Computed values

Within rev-vdW-DF2, subsurface interstitial Si under the Al-terminated γ-TiAl(110) surface (indices of the four-atom cell, 1.5 Si atoms/nm², most stable site 2.15 to 5 Å deep) (remark: a whole plane shifted sideways, so it may depend on the slab's size; metastable, as a structure with a displaced host atom lies over 1 eV lower) is found to have a height of Si relative to the top atomic plane of the clean surface of -4.50 Å, a r(Si–nearest Al) of 2.21 Å, a r(Si–nearest Ti) of 2.45 Å and a net charge on silicon (Bader partitioning) of -2.43 e.